Simulation summary

1. CoSi2 (cobalt disilicide) [Fm-3m], cleavage along a (111) plane doped with Ir at Co sites, fluorite-type structure, 2.05 Ir per nm² or 1 per 4 primitive cells of the plane, neutral cell, cut between atomic planes 1.53 Å apart, with Si outermost on both sides: RPBE on rescaled r2SCAN geometries (remark: not checked against measurements) change in work of separation per Ir solute atom vs. the undoped crystal, without surface relaxation -0.40 eV, critical stress σc for rigid cleavage, estimated at the r²SCAN peak-stress opening 24.1 GPa, relative shift of the maximum traction from the pure-crystal value, estimated at the opening of maximum traction in r2SCAN -4.2 %